First-principles data

1. La₂Pd₂Pt₅Sb (P4/mbm, #127): r2SCAN La-5d N(EF) per eV per La atom 0.15, La-4f N(EF) per eV per La atom 0.020, Pd-4d N(EF) per eV per Pd atom 0.11, Pt-5d N(EF) per eV per Pt atom 0.28, Sb-5s N(EF) per eV per Sb atom 0.039, Sb-5p N(EF) per eV per Sb atom 0.33
2. MgIn2Al (P4mm): r2SCAN In-5s N(EF) per eV per In atom 0.14, In-5p N(EF) per eV per In atom 0.29, Al-3p N(EF) per eV per Al atom 0.38